TiTaNbRu3 [P4mm, no. 99], (110) surface, thickness t = 8.6 Å
functional: vdW-DF2
remark: doubtful
mean density of states in a window of roughly ±0.2 eV centred on EF: 0.912 states/eV per atom

V2FePt5 [Cmmm]
functional: DFT (PBEsol)
remark: doubtful
calculated VBM–CBM gap: 0.0 eV

Mg4In2N [I41/amd, no. 141], neutral V_{N} defect, 28 atoms per supercell, pure elements as reference
functional: SevenNet-l3i5 (machine-learned potential)
E_form: 2.0 eV

PdPt3Ni6 [Pm]
functional: EAM (force field)
Hill-averaged shear modulus GH: 53.33 GPa
Young's modulus (Voigt–Reuss–Hill average): 146.9 GPa
highest Gamma-point phonon wavenumber of the calculated cell: 282.2 cm⁻¹
formation energy referenced to the Pm phases of Pt2Ni3 and Pd2Ni3: 3.424 meV per atom
polycrystalline Poisson's ratio ν (Hill average): 0.378
polycrystalline longitudinal sound velocity: 4.379 km s⁻¹

ilmenite iron(II) titanate
functional: r2SCAN meta-GGA
remark: doubtful: the gap is so narrow that the bands may be crossed or inverted
calculated VBM–CBM gap: 0.0 eV

Ti2GaC [R3m, no. 160], (11-20) surface, thickness t = 6.1 Å
functional: r2SCAN+SOC
workfunction: 3.0 eV

SbVO4 [I41md, no. 109]
functional: PBEsol+U
max. atomic spin moment ms: 1.899 μB

BaClBr [Pnma, no. 62]
functional: HSE06 hybrid DFT
calculated largest spacing between adjacent energy levels near the Fermi level: 6.212 eV
calculated highest occupied to lowest unoccupied eigenvalue gap: 6.212 eV